zincblende SiC, pair made of H in an interstitial position and substitutional P on the Si site, global-minimum configuration found for each charge state | HSE (remark: the pair may not be bound; not checked against measurements) | lowest principal value of the elastic dipole (positive if it expands the crystal) (charge +2, Fermi level at the valence band top): -4.5 eV | middle principal value of the elastic dipole (positive if it expands the crystal) (charge +2, Fermi level at the valence band top): 0.6 eV | highest principal value of the elastic dipole (positive if it expands the crystal) (charge +2, Fermi level at the valence band top): 2.6 eV